Relaxed structures from a DFT study of these cases:
- Si on As's site with added H near the interface of Al2O3 on As-terminated In0.5Ga0.5As(001)
- Si on As's site near the interface of Al2O3 on As-terminated In0.5Ga0.5As(001)

They can include metastable forms and reference structures, such as a clean host or a free molecule. Learned potentials proposed many of the starting structures, and made any amorphous part.

A periodic cell (Al58As55Ga24H5In24O81Si), relaxed in r2SCAN:
248
Lattice="11.849 0 0 0 11.7451 0 -0.5169 -0.4714 31.2563" pbc="T T T"
As 0.925 0.736 0.216
As 7.942 2.069 0.246
As 4.128 4.7 0.2
As 8.11 7.737 0.251
As 10.637 4.822 0.394
H 5.236 5.722 0.403
As 0.661 6.489 0.491
As 3.463 9.35 0.633
As 9.594 9.695 0.639
In 11.793 2.748 1.563
In 5.783 8.712 1.556
Ga 2.639 11.464 1.6
Ga 8.514 -0.004 1.747
In 5.71 2.931 1.683
Ga 8.994 5.93 1.849
Ga 2.613 5.702 1.899
In 11.684 8.599 1.881
As 4.094 1.296 3.009
As 10.074 1.378 3.107
As 7.376 4.411 3.105
As 4.173 7.181 3.176
As 7.243 10.165 3.207
As 1.406 4.106 3.296
As 1.384 10.127 3.297
As 10.123 7.275 3.506
Ga 8.677 2.823 4.569
In 5.644 11.656 4.638
Ga 2.837 2.713 4.672
In 5.703 5.708 4.687
Ga 2.796 8.632 4.667
In 11.576 11.61 4.665
In 11.704 5.633 4.772
Ga 8.641 8.74 4.763
As 1.41 1.284 6.122
As 7.308 1.358 6.071
As 4.113 10.142 6.136
As 4.159 4.192 6.157
As 10.008 4.216 6.152
As 1.438 7.18 6.154
As 7.274 7.216 6.156
As 10.025 10.172 6.196
Ga 8.654 -0.092 7.589
In 5.752 2.762 7.646
In 11.661 2.764 7.591
Ga 2.776 5.692 7.582
Ga 8.655 5.734 7.594
In 11.653 8.65 7.608
In 5.704 8.691 7.637
Ga 2.748 11.577 7.619
As 4.107 7.165 9.048
As 4.126 1.293 9.094
As 10.044 1.321 9.06
As 1.396 4.261 9.05
As 7.314 4.28 9.097
As 10.028 7.189 9.067
As 1.39 10.12 9.094
As 7.316 10.181 9.068
In 11.635 -0.139 10.544
Ga 2.76 2.801 10.517
Ga 8.706 2.8 10.52
In 11.607 5.687 10.525
Ga 2.756 8.611 10.524
Ga 8.668 8.694 10.519
In 5.741 -0.14 10.597
In 5.657 5.713 10.56
As 1.359 1.393 11.983
As 7.34 1.395 12.012
As 10.052 4.218 12.033
As 1.368 7.135 11.984
As 7.255 7.237 11.953
As 4.15 10.047 11.976
As 10.062 10.127 12.021
As 4.117 4.197 12.056
Ga 2.779 -0.142 13.283
Ga 8.511 5.649 13.347
Ga 8.745 -0.045 13.439
Ga 2.702 5.666 13.468
In -0.121 8.679 13.467
In -0.222 2.778 13.597
In 5.834 2.875 13.61
In 5.71 8.626 13.577
As 9.782 7.304 14.683
As 4.144 1.236 14.76
As 1.43 10.273 14.815
As 7.367 10.279 14.858
Si 7.318 4.434 15.038
As 4.006 7.091 14.956
As 10.104 1.285 15.117
As 1.434 4.179 15.124
H 10.409 6.231 15.587
Ga 2.88 8.883 16.231
Ga 8.615 2.89 16.321
Ga 8.669 8.813 16.344
In 5.613 -0.19 16.369
Ga 2.819 2.45 16.43
In 5.606 5.677 16.522
In -0.119 -0.243 16.616
In 0.045 5.589 16.854
As 0.75 8.033 17.481
As 6.527 7.974 17.527
H 8.433 0.286 17.728
As 2.094 0.538 17.805
As 7.344 1.342 17.76
As 4.551 3.505 17.782
As 10.58 9.446 17.909
As 4.64 9.62 17.863
As 9.987 4.47 18.282
H 1.079 7.78 18.941
Al 3.008 3.966 19.448
O 9.629 -0.239 19.747
O 1.406 4.687 19.746
O 6.905 5.914 19.831
Al -0.166 3.754 19.899
Al 6.927 7.863 19.911
O 0.01 1.97 19.986
Al 8.664 5.734 19.989
Al 1.582 1.063 20.099
Al 7.483 1.761 20.184
O 6.946 9.639 20.188
O 4.541 0.384 20.309
O 8.786 7.511 20.406
Al 10.415 1.058 20.511
O 9.149 2.345 20.534
Al 8.346 10.684 20.521
O 3.83 5.179 20.561
Al 5.644 10.855 20.637
Al 4.518 2.009 20.718
O 2.738 2.514 20.666
O 6.128 2.823 20.699
Al 5.491 5.76 20.872
O 7.149 0.189 20.959
Al 2.144 5.859 21.05
O 5.464 7.529 21.085
O 1.154 -0.11 21.3
O 2.642 7.539 21.408
O 11.162 3.867 21.624
O 8.76 4.974 21.616
O 0.398 6.402 21.603
Al 9.856 8.264 21.67
O -0.294 8.907 21.85
O 9.139 9.888 21.888
Al 9.343 3.334 22.033
Al 4.155 8.335 22.009
O 4.744 10.055 22.013
O 10.509 0.751 22.291
O 6.252 5.146 22.405
Al 1.09 7.865 22.397
Al 0.663 10.414 22.386
O 4.432 2.674 22.479
Al 6.189 3.343 22.458
O 2.001 4.772 22.499
Al 0.202 5.006 22.644
O 7.804 2.566 22.653
Al 2.725 3.199 22.722
Al 7.934 5.914 22.927
O 9.302 7.176 22.993
O 1.942 9.405 23.045
Al 9.748 10.869 23.226
Al 11.422 1.863 23.344
O 1.253 2.432 23.307
Al 4.804 10.989 23.581
O 5.901 0.755 23.75
O 10.102 3.005 23.695
O 4.117 7.729 23.714
O 11.421 10.738 23.831
O 8.48 0.035 24.017
Al 7.482 1.493 24.021
O 3.543 0.526 24.113
O 1.248 7.294 24.092
O 7.104 7.081 24.223
O 6.122 3.16 24.311
O -0.397 5.178 24.325
Al 4.647 1.951 24.432
O 8.319 4.868 24.391
O 6.145 10.015 24.368
O 9.07 9.45 24.536
O 3.24 3.304 24.608
Al 8.823 7.729 24.628
Al 2.597 8.571 24.566
Al 5.409 7.194 24.78
O 3.779 9.977 24.849
Al 9.964 4.307 24.913
O -0.018 1.411 25.021
Al 7.725 10.456 24.962
Al 6.689 4.628 25.112
Al 1.542 2.4 25.205
O 5.131 5.489 25.264
Al 0.836 6.075 25.329
Al -0.118 -0.276 25.408
Al 3.031 -0.289 25.67
O 7.907 1.671 25.815
Al 3.619 4.619 25.802
O 2.5 5.908 25.941
O 1.369 10.745 25.937
O 9.586 6.966 25.958
Al 5.33 9.855 25.99
O 0.999 3.704 26.23
O 2.469 1.311 26.281
O 4.952 1.973 26.26
O 5.34 8.096 26.314
O 2.251 8.441 26.323
O 10.328 0.042 26.487
O 9.87 3.462 26.459
Al 9.538 1.671 26.607
O 7.119 10.261 26.597
Al 6.564 2.328 26.773
O 6.826 4.091 26.758
O 0.315 6.705 26.91
O 4.425 11.117 26.878
Al 10.603 7.547 27.242
O 11.159 9.247 27.263
Al 1.153 9.556 27.342
O 3.527 3.858 27.447
Al 3.513 2.038 27.535
Al 2.165 6.983 27.478
Al 1.119 3.662 27.972
Al 5.222 7.621 28.048
Al 10.636 10.819 27.993
Al 9.706 3.708 28.316
O 3.852 6.529 28.251
Al 7.701 10.018 28.261
O 9.391 1.931 28.379
O 6.91 2.023 28.438
Al 6.768 4.846 28.351
O 6.605 6.582 28.418
O 8.417 8.464 28.368
O 0.478 11.128 28.372
O 1.862 2.134 28.613
Al 4.761 11.22 28.645
O 11.37 4.106 28.68
O 1.701 5.296 28.696
O 1.785 8.444 28.661
O 9.06 11.113 28.724
O 8.476 4.914 28.762
O 10.355 6.758 28.833
O 4.715 9.16 28.781
O 4.464 1.34 28.9
Al 3.633 4.891 28.974
O 6.556 11.172 29.014
Al 8.452 6.859 29.093
Al 8.011 0.805 29.214
O 5.435 4.1 29.22
O 2.985 11.039 29.183
Al 1.561 0.461 29.347
Al -0.068 5.736 29.34
Al 3.071 9.276 29.585
Al 5.676 2.356 29.709
H 9.502 9.426 30.466

A periodic cell (Al58As55Ga24H5In24O81Si), relaxed in r2SCAN:
248
Lattice="11.849 0 0 0 11.7451 0 -0.5169 -0.4714 31.2563" pbc="T T T"
As 0.936 0.719 0.209
As 7.962 2.067 0.245
As 4.138 4.685 0.187
As 8.123 7.723 0.245
As 10.642 4.791 0.38
H 5.245 5.704 0.407
As 0.662 6.463 0.486
As 3.474 9.328 0.624
As 9.608 9.68 0.635
In 11.801 2.724 1.559
In 5.793 8.693 1.552
Ga 2.648 11.439 1.594
Ga 8.527 -0.022 1.742
In 5.719 2.906 1.675
Ga 9.003 5.902 1.837
Ga 2.619 5.677 1.89
In 11.692 8.571 1.877
As 4.105 1.267 2.999
As 10.086 1.352 3.104
As 7.385 4.385 3.096
As 4.182 7.154 3.166
As 7.259 10.139 3.203
As 1.417 4.079 3.29
As 1.393 10.098 3.288
As 10.134 7.241 3.498
Ga 8.684 2.795 4.562
In 5.653 11.625 4.631
Ga 2.847 2.681 4.665
In 5.709 5.676 4.677
Ga 2.805 8.601 4.658
In 11.585 11.576 4.659
In 11.714 5.603 4.769
Ga 8.653 8.702 4.757
As 1.422 1.246 6.112
As 7.322 1.323 6.062
As 4.173 4.154 6.149
As 10.018 4.181 6.146
As 1.455 7.144 6.149
As 7.287 7.173 6.146
As 4.121 10.109 6.127
As 10.04 10.132 6.189
In 5.764 2.721 7.64
In 11.671 2.723 7.581
Ga 2.794 5.654 7.575
Ga 8.66 5.687 7.595
In 11.667 8.608 7.604
In 5.717 8.652 7.616
Ga 2.756 11.538 7.613
Ga 8.666 11.612 7.577
As 10.059 1.271 9.047
As 1.41 4.217 9.033
As 4.145 7.116 9.035
As 7.321 10.143 9.05
As 4.14 1.249 9.086
As 7.331 4.218 9.106
As 10.029 7.152 9.056
As 1.406 10.076 9.091
Ga 8.721 2.723 10.53
Ga 2.773 2.76 10.503
In 11.603 5.632 10.497
Ga 2.793 8.563 10.499
Ga 8.667 8.66 10.507
In 11.643 11.561 10.543
In 5.687 5.666 10.569
In 5.751 11.557 10.591
As 1.388 7.085 11.914
As 1.385 1.339 11.964
As 7.345 1.318 12.042
As 10.073 4.146 12.015
As 4.125 4.155 12.048
As 7.303 7.179 11.962
As 4.184 9.99 11.977
As 10.038 10.1 12.009
Ga 2.811 -0.185 13.269
Ga 2.652 5.592 13.436
Ga 8.592 5.614 13.356
In -0.133 8.607 13.365
Ga 8.725 -0.13 13.509
In -0.187 2.722 13.582
In 5.845 2.838 13.605
In 5.724 8.528 13.571
As 10.113 6.989 14.707
As 1.359 10.255 14.717
As 4.184 1.178 14.758
As 3.922 7.072 14.901
Si 7.359 4.398 15.016
As 7.389 10.095 14.984
As 10.083 1.286 15.13
As 1.404 4.147 15.127
Ga 9.241 8.824 15.97
Ga 2.726 8.86 16.159
Ga 2.826 2.422 16.398
Ga 8.63 2.91 16.402
In 5.513 5.574 16.365
In 5.608 11.486 16.426
In 11.548 5.681 16.477
In -0.089 -0.225 16.559
As 0.74 7.911 17.444
H 8.446 0.275 17.755
As 2.093 0.521 17.793
As 7.341 1.312 17.777
As 4.548 3.47 17.766
As 5.806 7.886 17.786
As 10.668 9.418 17.843
As 4.202 9.82 17.886
As 9.976 4.5 18.26
H 4.771 7.072 18.565
H 1.114 7.704 18.898
Al 3.015 4.006 19.421
O 9.678 -0.226 19.74
O 1.421 4.721 19.75
O 6.902 5.974 19.825
Al -0.154 3.801 19.863
O 0.026 2.011 19.96
Al 8.657 5.766 19.962
Al 6.909 7.914 19.962
Al 1.591 1.096 20.08
O 6.951 9.702 20.143
Al 7.501 1.787 20.192
O 4.596 0.422 20.302
O 8.779 7.56 20.381
Al 10.44 1.089 20.498
O 9.168 2.367 20.525
O 3.847 5.214 20.543
Al 8.378 10.718 20.501
O 2.754 2.536 20.623
Al 4.53 2.053 20.689
O 6.148 2.856 20.689
Al 5.693 10.918 20.697
Al 5.498 5.803 20.883
O 7.201 0.222 21.001
Al 2.157 5.888 21.04
O 5.51 7.565 21.187
O 1.164 -0.071 21.29
O 2.665 7.565 21.409
O 11.17 3.908 21.596
O 8.764 5.009 21.593
O 0.414 6.434 21.601
Al 9.864 8.289 21.659
O -0.283 8.937 21.831
O 9.143 9.909 21.876
Al 9.361 3.372 22.014
Al 4.161 8.375 22.038
O 4.766 10.096 22.029
O 10.528 0.774 22.279
Al 6.2 3.367 22.449
O 6.264 5.166 22.401
Al 1.105 7.898 22.386
Al 0.676 10.445 22.37
O 4.438 2.708 22.459
O 2.019 4.806 22.495
O 7.822 2.6 22.646
Al 0.216 5.029 22.63
Al 2.741 3.235 22.73
Al 7.94 5.936 22.918
O 9.303 7.203 22.978
O 1.964 9.44 23.027
Al 9.758 10.894 23.212
Al 11.438 1.885 23.333
O 1.265 2.465 23.298
Al 4.816 11.025 23.595
O 5.914 0.788 23.736
O 10.125 3.038 23.676
O 4.114 7.76 23.734
O 11.431 10.754 23.818
O 8.497 0.061 24.011
Al 7.498 1.52 24.009
O 3.556 0.557 24.119
O 1.248 7.347 24.089
O 7.112 7.099 24.224
O 6.131 3.187 24.302
O -0.38 5.207 24.315
Al 4.662 1.98 24.431
O 8.334 4.891 24.381
O 6.159 10.052 24.375
O 9.08 9.473 24.523
O 3.253 3.327 24.604
Al 8.831 7.752 24.619
Al 2.601 8.609 24.568
Al 5.416 7.216 24.784
Al 9.981 4.331 24.903
O 3.791 10.007 24.851
O -0.001 1.423 25.004
Al 7.744 10.485 24.963
Al 6.701 4.654 25.105
Al 1.553 2.415 25.202
O 5.139 5.511 25.263
Al 0.839 6.123 25.317
Al -0.108 -0.263 25.396
Al 3.043 -0.264 25.674
O 7.917 1.693 25.806
Al 3.624 4.643 25.8
O 2.498 5.928 25.93
O 9.6 6.992 25.947
O 1.381 10.761 25.925
Al 5.347 9.879 25.995
O 1.007 3.708 26.232
O 2.48 1.331 26.284
O 4.965 1.995 26.257
O 5.355 8.121 26.315
O 2.266 8.462 26.324
O 9.882 3.482 26.448
O 10.341 0.064 26.479
Al 9.548 1.692 26.598
O 7.14 10.282 26.598
O 6.84 4.113 26.75
Al 6.578 2.349 26.77
O 0.321 6.735 26.904
O 4.44 11.14 26.881
Al 10.607 7.574 27.241
O 11.17 9.272 27.259
Al 1.164 9.576 27.34
O 3.537 3.878 27.443
Al 3.526 2.058 27.536
Al 2.172 7.001 27.476
Al 1.131 3.676 27.97
Al 5.233 7.64 28.046
Al 10.653 10.846 27.989
O 3.863 6.546 28.244
Al 9.718 3.725 28.31
Al 6.781 4.867 28.343
Al 7.721 10.034 28.261
O 9.403 1.949 28.37
O 6.923 2.042 28.435
O 6.617 6.602 28.412
O 8.438 8.478 28.361
O 0.497 11.151 28.36
O 1.879 2.153 28.618
Al 4.776 11.238 28.648
O -0.467 4.123 28.673
O 1.711 5.319 28.687
O 1.794 8.463 28.659
O 9.077 11.131 28.722
O 8.489 4.933 28.752
O 10.368 6.775 28.83
O 4.728 9.178 28.78
O 4.48 1.358 28.899
Al 3.646 4.909 28.971
O 6.572 11.186 29.012
Al 8.466 6.873 29.091
Al 8.024 0.821 29.211
O 5.449 4.12 29.213
O 3.002 11.055 29.189
Al 1.578 0.477 29.348
Al -0.055 5.753 29.332
Al 3.083 9.29 29.584
Al 5.69 2.377 29.709
H 9.521 9.415 30.465

A periodic cell (Al58As55Ga24H5In24O81Si), relaxed in r2SCAN:
248
Lattice="11.849 0 0 0 11.7451 0 -0.5169 -0.4714 31.2563" pbc="T T T"
As 0.93 0.733 0.224
As 7.951 2.07 0.248
As 4.138 4.705 0.209
As 8.121 7.74 0.259
As 10.655 4.833 0.405
H 5.248 5.727 0.405
As 0.677 6.501 0.505
As 3.472 9.35 0.638
As 9.606 9.699 0.643
In 11.807 2.753 1.567
In 5.794 8.718 1.562
Ga 2.65 11.465 1.605
In 5.723 2.936 1.692
Ga 8.528 0.002 1.753
Ga 2.628 5.71 1.911
Ga 9.008 5.936 1.859
In 11.694 8.608 1.894
As 4.106 1.298 3.014
As 10.089 1.384 3.112
As 7.392 4.416 3.11
As 4.19 7.187 3.185
As 7.257 10.17 3.213
As 1.421 4.109 3.302
As 1.399 10.132 3.307
As 10.137 7.279 3.517
Ga 8.693 2.829 4.577
In 5.659 11.662 4.644
Ga 2.852 2.718 4.679
In 5.724 5.716 4.694
Ga 2.813 8.638 4.676
In 11.592 11.618 4.673
In 11.722 5.639 4.781
Ga 8.655 8.747 4.772
As 1.425 1.29 6.131
As 7.326 1.363 6.077
As 4.129 10.149 6.144
As 4.181 4.195 6.158
As 10.022 4.225 6.16
As 1.461 7.182 6.163
As 7.287 7.227 6.167
As 10.043 10.178 6.202
Ga 8.671 -0.089 7.596
In 11.672 2.771 7.599
Ga 2.808 5.696 7.588
Ga 8.671 5.746 7.603
In 11.672 8.654 7.613
Ga 2.765 11.582 7.627
In 5.771 2.768 7.652
In 5.72 8.704 7.652
As 1.423 4.262 9.044
As 4.149 1.296 9.1
As 10.056 1.324 9.066
As 7.33 4.287 9.104
As 4.134 7.169 9.064
As 10.042 7.202 9.074
As 1.411 10.122 9.1
As 7.332 10.193 9.084
In 11.65 -0.14 10.546
Ga 2.777 2.8 10.516
Ga 8.72 2.806 10.525
In 11.644 5.702 10.507
Ga 2.773 8.612 10.534
Ga 8.689 8.712 10.539
In 5.764 -0.123 10.619
In 5.701 5.734 10.583
As 1.39 1.375 11.977
As 7.343 1.432 12.049
As 4.106 4.235 12.046
As 10.116 4.2 12
As 1.352 7.173 11.988
As 7.327 7.221 11.99
As 4.187 10.038 11.986
As 10.065 10.162 12.035
Ga 2.793 -0.164 13.286
Ga 8.683 5.674 13.354
Ga 8.753 -0.018 13.472
Ga 2.638 5.654 13.456
In -0.195 8.658 13.5
In -0.177 2.766 13.587
In 5.769 2.899 13.609
In 5.781 8.638 13.58
As 4.125 1.241 14.771
As 9.973 7.126 14.838
As 1.414 10.262 14.798
Si 7.486 4.314 14.931
As 3.956 7.155 14.881
As 7.407 10.274 14.898
As 10.133 1.31 15.144
As 1.362 4.244 15.128
H 6.888 5.4 15.834
Ga 8.801 8.77 16.276
Ga 2.824 8.895 16.262
In 5.618 -0.183 16.37
Ga 2.745 2.51 16.373
Ga 8.72 2.915 16.455
In 11.501 5.78 16.481
In -0.095 -0.247 16.606
In 5.155 5.872 16.792
As 0.746 7.968 17.493
As 6.531 8.006 17.529
As 4.543 3.508 17.724
H 8.404 0.273 17.767
As 2.115 0.581 17.783
As 7.339 1.352 17.772
As 10.629 9.449 17.921
As 4.632 9.64 17.875
As 9.994 4.502 18.262
H 1.08 7.686 18.945
Al 3.017 3.945 19.448
O 9.625 -0.235 19.753
O 1.421 4.669 19.756
O 6.887 5.903 19.825
Al -0.159 3.763 19.871
Al 6.923 7.855 19.913
O 0.007 1.975 19.974
Al 8.645 5.716 19.975
Al 1.579 1.065 20.078
Al 7.468 1.753 20.195
O 6.952 9.628 20.193
O 4.528 0.357 20.329
O 8.778 7.494 20.403
Al 10.412 1.065 20.507
O 9.138 2.344 20.532
Al 8.346 10.681 20.521
O 2.764 2.498 20.632
O 3.836 5.168 20.552
Al 5.641 10.831 20.633
O 6.092 2.798 20.718
Al 4.5 1.958 20.804
Al 5.487 5.756 20.881
O 7.14 0.177 20.963
Al 2.142 5.85 21.038
O 5.464 7.523 21.094
O 1.156 -0.106 21.288
O 2.647 7.527 21.406
O 11.157 3.875 21.603
O 8.748 4.969 21.609
O 0.398 6.4 21.597
Al 9.858 8.254 21.658
O -0.292 8.904 21.841
O 9.141 9.879 21.884
Al 9.344 3.335 22.025
Al 4.153 8.328 22.015
O 4.75 10.043 22.023
O 10.512 0.753 22.287
O 6.247 5.14 22.41
Al 1.094 7.864 22.386
Al 0.668 10.413 22.372
O 4.412 2.669 22.517
Al 6.187 3.341 22.471
O 2.001 4.781 22.507
Al 0.195 5.005 22.635
O 7.803 2.565 22.654
Al 2.724 3.226 22.79
Al 7.935 5.911 22.926
O 9.304 7.171 22.99
O 1.951 9.406 23.031
Al 9.75 10.861 23.22
Al 11.421 1.859 23.346
O 1.251 2.437 23.324
Al 4.807 10.984 23.585
O 5.902 0.756 23.747
O 10.108 3.012 23.687
O 4.114 7.723 23.72
O 11.425 10.733 23.821
O 8.485 0.03 24.015
Al 7.486 1.487 24.02
O 3.546 0.522 24.124
O 1.245 7.307 24.087
O 7.104 7.077 24.223
O 6.121 3.16 24.32
O -0.393 5.18 24.322
Al 4.649 1.945 24.448
O 8.32 4.866 24.391
O 6.15 10.018 24.375
O 9.075 9.446 24.534
O 3.235 3.307 24.634
Al 8.827 7.724 24.625
Al 2.595 8.574 24.564
Al 5.41 7.192 24.785
Al 9.967 4.308 24.912
O 3.781 9.973 24.853
O -0.027 1.4 25.023
Al 7.733 10.454 24.967
Al 6.691 4.629 25.119
Al 1.528 2.388 25.229
O 5.131 5.488 25.274
Al 0.829 6.094 25.322
Al -0.123 -0.29 25.404
Al 3.033 -0.296 25.678
O 7.909 1.666 25.813
Al 3.619 4.623 25.822
O 2.486 5.901 25.941
O 1.368 10.738 25.935
O 9.587 6.962 25.958
Al 5.336 9.852 25.996
O 2.47 1.301 26.292
O 4.953 1.97 26.27
O 0.984 3.683 26.252
O 5.344 8.094 26.318
O 2.251 8.435 26.323
O 10.325 0.032 26.486
O 9.868 3.46 26.456
Al 9.541 1.666 26.605
O 7.126 10.257 26.602
Al 6.569 2.325 26.777
O 6.83 4.089 26.764
O 0.31 6.71 26.906
O 4.429 11.112 26.883
Al 10.598 7.545 27.248
O 11.159 9.245 27.266
Al 1.152 9.551 27.344
Al 3.512 2.034 27.547
O 3.526 3.855 27.459
Al 2.157 6.977 27.482
Al 1.113 3.656 27.989
Al 10.638 10.816 27.996
Al 5.22 7.616 28.051
O 3.849 6.522 28.249
Al 9.704 3.703 28.313
Al 7.706 10.012 28.266
O 9.393 1.926 28.376
O 6.912 2.016 28.44
Al 6.769 4.844 28.358
O 6.604 6.58 28.427
O 8.426 8.457 28.366
O 0.48 11.125 28.373
O 1.865 2.13 28.625
O 11.364 4.1 28.694
O 1.694 5.294 28.704
O 1.785 8.44 28.664
O 9.063 11.108 28.729
Al 4.764 11.214 28.651
O 8.477 4.909 28.768
O 10.357 6.752 28.84
O 4.715 9.154 28.784
O 4.467 1.334 28.908
Al 3.631 4.889 28.985
O 6.559 11.163 29.019
Al 8.455 6.856 29.103
Al 8.014 0.799 29.218
O 5.437 4.094 29.225
O 2.986 11.034 29.185
Al 1.562 0.455 29.354
Al -0.075 5.728 29.362
Al 3.07 9.271 29.589
Al 5.681 2.351 29.714
H 9.522 9.428 30.473

A periodic cell (Al58As55Ga24H5In24O81Si, charge -1, net moment 1 μB), relaxed in r2SCAN:
248
Lattice="11.849 0 0 0 11.7451 0 -0.5169 -0.4714 31.2563" pbc="T T T"
As 4.042 4.737 0.133
As 0.975 0.678 0.252
As 8.17 7.667 0.279
As 8.419 1.822 0.39
As 10.648 4.734 0.407
H 5.247 5.627 0.381
As 0.649 6.426 0.493
As 3.547 9.348 0.621
As 9.701 9.585 0.653
In 5.961 2.725 1.312
In 5.866 8.68 1.545
In 11.802 2.669 1.591
Ga 2.747 11.462 1.616
Ga 8.739 11.611 1.811
Ga 2.639 5.703 1.873
Ga 9.033 5.837 1.881
In 11.771 8.534 1.896
As 4.258 1.312 2.92
As 7.398 4.266 3.01
As 10.215 1.284 3.245
As 4.241 7.148 3.162
As 7.341 10.105 3.226
As 1.47 4.069 3.273
As 1.479 10.079 3.295
As 10.187 7.211 3.511
Ga 2.957 2.686 4.601
Ga 8.741 2.776 4.553
In 5.792 5.621 4.604
In 5.719 11.632 4.588
Ga 2.887 8.596 4.664
In 11.727 11.536 4.749
In -0.068 5.581 4.769
Ga 8.711 8.677 4.77
As 1.553 1.265 6.128
As 7.373 1.315 6.066
As 4.24 4.162 6.134
As 7.331 7.14 6.133
As 4.202 10.12 6.127
As 10.069 4.179 6.151
As 1.517 7.139 6.152
As 10.101 10.108 6.215
In -0.111 2.72 7.557
In 5.813 2.719 7.626
Ga 2.864 5.655 7.568
Ga 8.73 5.705 7.585
In -0.115 8.598 7.614
In 5.776 8.636 7.605
Ga 2.852 11.548 7.627
Ga 8.727 11.619 7.57
As 10.115 1.289 9.05
As 1.477 4.213 9.031
As 7.371 10.155 9.043
As 4.208 1.265 9.119
As 7.375 4.247 9.082
As 4.181 7.133 9.058
As 10.094 7.157 9.082
As 1.47 10.087 9.093
Ga 2.825 2.766 10.526
Ga 8.746 2.763 10.489
In -0.136 5.656 10.495
Ga 2.817 8.575 10.532
Ga 8.745 8.717 10.491
In -0.146 11.57 10.532
In 5.735 5.669 10.559
In 5.812 11.56 10.606
As 7.318 7.262 11.925
As 1.416 1.349 11.986
As 7.398 1.374 12.022
As 10.162 4.139 11.998
As 1.407 7.126 12
As 4.216 10.007 11.995
As 10.113 10.134 12.03
As 4.158 4.193 12.065
Ga 8.934 5.907 13.111
Ga 2.808 11.542 13.297
Ga 8.796 -0.049 13.471
Ga 2.712 5.633 13.488
In -0.143 8.631 13.49
In -0.121 2.737 13.635
In 5.809 2.791 13.588
In 5.769 8.6 13.619
H 7.848 5.123 14.267
As 4.128 1.2 14.788
As 1.439 10.223 14.816
As 10.014 7.135 14.88
As 7.426 10.256 14.881
As 4.025 7.07 14.964
As 10.15 1.294 15.164
As 1.422 4.211 15.163
Si 7.155 4.196 15.283
Ga 2.858 8.834 16.263
Ga 8.763 8.762 16.315
In 5.631 -0.222 16.368
Ga 2.79 2.452 16.446
Ga 8.73 2.874 16.505
In 11.538 5.729 16.498
In 5.543 5.694 16.628
In -0.084 11.464 16.625
As 0.758 7.935 17.495
As 6.559 7.976 17.527
H 8.409 0.212 17.788
As 2.106 0.528 17.825
As 7.346 1.291 17.792
As 4.526 3.476 17.824
As 10.634 9.415 17.921
As 4.644 9.602 17.862
As 9.966 4.508 18.271
H 1.081 7.654 18.949
Al 2.964 3.975 19.46
O 9.614 -0.239 19.767
O 1.373 4.696 19.76
O 6.859 5.924 19.838
Al -0.195 3.773 19.881
Al 6.898 7.876 19.918
O -0.025 1.986 19.971
Al 8.613 5.734 19.994
Al 1.545 1.078 20.102
Al 7.455 1.757 20.209
O 6.921 9.652 20.194
O 4.53 0.403 20.314
O 8.751 7.514 20.414
Al 10.389 1.07 20.52
O 9.117 2.353 20.54
Al 8.322 10.693 20.536
O 3.792 5.198 20.559
Al 4.488 2.033 20.708
O 2.699 2.521 20.67
O 6.11 2.833 20.704
Al 5.623 10.869 20.652
Al 5.449 5.779 20.883
O 7.128 0.192 20.993
Al 2.103 5.879 21.044
O 5.427 7.549 21.086
O 1.102 -0.088 21.306
O 2.608 7.559 21.402
O 11.121 3.887 21.607
O 8.717 4.986 21.625
O 0.359 6.423 21.594
Al 9.82 8.274 21.678
O -0.334 8.925 21.846
O 9.101 9.898 21.908
Al 9.305 3.346 22.037
Al 4.118 8.355 22.012
O 4.711 10.074 22.019
O 10.474 0.771 22.299
O 6.21 5.161 22.408
Al 1.055 7.888 22.384
Al 0.611 10.434 22.392
O 4.399 2.706 22.467
Al 6.156 3.358 22.462
O 1.964 4.799 22.5
Al 0.161 5.024 22.631
O 7.772 2.579 22.673
Al 2.696 3.226 22.724
Al 7.89 5.93 22.942
O 9.267 7.193 23.003
O 1.904 9.431 23.035
Al 11.388 1.884 23.343
O 1.215 2.467 23.298
Al 9.692 10.886 23.253
Al 4.765 11.015 23.587
O 10.071 3.03 23.693
O 4.078 7.743 23.712
O 5.857 0.778 23.766
O 11.372 10.749 23.84
O 8.444 0.083 24.051
O 3.504 0.556 24.115
Al 7.422 1.534 24.067
O 1.21 7.321 24.075
O 7.062 7.117 24.201
O 6.089 3.169 24.312
O 11.401 5.21 24.307
O 8.272 4.885 24.411
O 6.107 10.049 24.374
Al 4.612 1.975 24.462
O 9.016 9.488 24.54
O 3.209 3.331 24.606
Al 8.769 7.764 24.627
Al 2.555 8.593 24.561
Al 5.373 7.201 24.775
O 3.735 10 24.842
Al 9.928 4.324 24.915
O -0.042 1.426 25.006
Al 7.677 10.499 24.986
Al 1.499 2.43 25.193
Al 6.657 4.606 25.153
O 5.111 5.496 25.282
Al 0.797 6.096 25.305
Al -0.161 -0.251 25.413
Al 2.988 -0.262 25.667
Al 3.576 4.648 25.807
O 7.813 1.665 25.889
O 2.462 5.944 25.911
O 1.329 10.778 25.94
O 9.515 7.01 25.968
Al 5.285 9.874 25.992
O 0.941 3.743 26.198
O 2.427 1.345 26.266
O 4.913 2.027 26.293
O 5.303 8.114 26.295
O 2.204 8.476 26.316
O 10.285 0.077 26.485
O 9.817 3.472 26.454
Al 9.467 1.687 26.629
O 7.065 10.277 26.613
O 6.802 4.081 26.797
Al 6.507 2.324 26.915
O 0.265 6.748 26.862
O 4.388 11.155 26.861
Al 10.566 7.575 27.23
O 11.114 9.278 27.252
Al 1.109 9.592 27.347
O 3.417 3.898 27.449
Al 3.434 2.081 27.535
Al 2.107 7.016 27.462
Al 1.079 3.71 27.945
Al 5.186 7.649 28.03
Al 10.584 10.843 27.991
O 3.799 6.58 28.211
Al 9.658 3.732 28.326
Al 7.644 10.055 28.282
O 9.317 1.966 28.383
Al 6.724 4.881 28.37
O 6.568 6.617 28.412
O 8.359 8.503 28.405
O 0.424 11.159 28.37
O 6.83 2.098 28.62
O 1.783 2.16 28.595
Al 4.711 11.264 28.633
O 11.326 4.139 28.658
O 1.629 5.371 28.653
O 1.74 8.477 28.658
O 4.685 9.195 28.744
O 9.011 11.139 28.708
O 8.437 4.947 28.773
O 10.325 6.79 28.824
O 4.384 1.374 28.875
Al 3.563 4.97 28.979
O 6.5 11.225 29.02
Al 8.419 6.888 29.102
O 5.334 4.187 29.172
O 2.938 11.054 29.159
Al 7.979 0.826 29.292
Al -0.113 5.76 29.349
Al 1.517 0.482 29.35
Al 3.047 9.293 29.57
Al 5.468 2.466 29.786
H 9.563 9.383 30.478
